First-principles data

tetragonal Zn3Zr4Hf (P4/mmm, no. 123); r2SCAN; nearest neighbours (Zr–Zn) 2.87 Å; nearest neighbours (Hf–Zr) 3.14 Å
tetragonal GaIr4Nb3 (P4/mmm, no. 123); r2SCAN; nearest neighbours (Ir–Ga) 2.61 Å; nearest neighbours (Nb–Ir) 2.79 Å
orthorhombic Fe10NbY (Pmmm, no. 47); r2SCAN; nearest neighbours (Fe–Fe) 2.42 Å; nearest neighbours (Nb–Fe) 2.76 Å; nearest neighbours (Y–Fe) 2.90 Å
tetragonal Al3CuTi12 (P4/mmm, no. 123); r2SCAN; nearest neighbours (Ti–Cu) 2.82 Å; nearest neighbours (Ti–Ti) 2.82 Å; nearest neighbours (Ti–Al) 2.84 Å